Within HSE06 on r²SCAN geometries, a Ga atom (bonded to 4 O; 2.39 Å from the defect) at interstitial H (charge +1; as a hydroxyl; nearest metals Ga at 2.4 Å, Zn at 2.5 Å, Zn at 2.8 Å, Zn at 2.9 Å and Zn at 2.9 Å) in a-InGaZnO (In:Ga:Zn = 1:3:2) (remark: such values missed their lab check; a learned potential made the glass) is found to have a ⁷¹Ga QCC (C_Q) of 9.3 MHz.
Within r2SCAN, a Ga atom (bonded to 4 O; to 5 O without the defect; 2.55 Å from the defect) at an O vacancy holding one H (charge +1; as H on metal; the missing O was bonded to 1 In, 2 Ga and 1 Zn; nearest metals Ga at 1.7 Å, In at 2.5 Å, Ga at 2.6 Å, Zn at 2.7 Å and Ga at 3.4 Å) in reduced-density amorphous InGaZnO4 (ρ = 5.53 g cm⁻³) (remark: such values missed their lab check; a learned potential made the glass) is found to have a ⁷¹Ga QCC (C_Q) of -9.3 MHz and a ηQ of 0.81.
A Ga atom (bonded to 5 O; 3.96 Å from the defect) at an O vacancy holding two H (charge 0; as two H on metals; the missing O was bonded to 3 In; nearest metals In at 2.0 Å, In at 2.2 Å, In at 2.3 Å, Ga at 3.0 Å and Zn at 3.1 Å) in a-InGaZnO (In:Ga:Zn = 4:2:3) was studied in r2SCAN (remark: such values missed their lab check; a learned potential made the glass), where its ⁷¹Ga QCC (C_Q) equals 12.0 MHz and its ηQ equals 0.69.
Within r2SCAN, a Ga atom (neighbours O at 1.89, 1.90, 1.93 and 2.20 Å; H at 1.55 Å; nearest metal Ga at 2.69 Å; 1.55 Å from the defect) at an O vacancy holding one H (charge -1; as H on metal; the missing O was bonded to 3 Ga; nearest metals Ga at 2.1 Å, Ga at 2.2 Å, Ga at 2.3 Å, Ga at 3.1 Å and Ga at 3.7 Å) in a-InGaO (In:Ga = 1:5) (remark: such values missed their lab check; a learned potential made the glass; metals trap two of the electrons, and in HSE06 such forms are almost never as stable as charge +1; includes a lasting rearrangement of the glass) is found to have a ⁷¹Ga QCC (C_Q) of -30.7 MHz and a ηQ of 0.52.
Within HSE06 on r²SCAN geometries, a Ga atom (bonded to 5 O at 1.86 to 2.08 Å) in non-crystalline Ga2O3 (defect-free quenched configuration #4) (remark: such values missed their lab check; a learned potential made the glass) is found to have a ⁷¹Ga QCC (C_Q) of 7.1 MHz.
Within HSE06 on r²SCAN geometries, a Ga atom (bonded to 4 O; 3.04 Å from the defect) at interstitial H (charge -1; as H on metal; nearest metals Ga at 1.7 Å, Zn at 1.7 Å, In at 3.0 Å, Ga at 3.0 Å and In at 3.2 Å) in a-InGaZnO (In:Ga:Zn = 2:2:1) (remark: such values missed their lab check; a learned potential made the glass; usually not the lowest form at this charge; includes a lasting rearrangement of the glass) is found to have a ⁷¹Ga QCC (C_Q) of -19.0 MHz.